Computed values

crystal	case	method	remark	vibrational frequency of O in the fixed host (lowest of three modes) [cm⁻¹]	vibrational frequency of O in the fixed host (middle of three modes) [cm⁻¹]	vibrational frequency of O in the fixed host (highest of three modes) [cm⁻¹]
an extra O atom in amorphous Ti60Ni40	in one cell, at the most stable site, with nearby atoms Ti 1.99, Ti 2.07, Ti 2.07, Ti 2.11, Ti 2.14, Ti 2.19 Å away	r2SCAN	a learned potential made the glass	389	463	536